First-principles data

With GFN1-xTB (tight binding), we obtain for C6 Si5 Sn1 (space group No. 156) (-1.5% uniaxial strain along [11-20]) a mean atomic volume of 11.5 A^3/atom. Calculations on Hf1 O10 Zr4 (space group No. 166) (at 10 GPa) with MACE-MPA-0 (machine-learned potential) yield a mean atomic volume of 10.9 A^3/atom.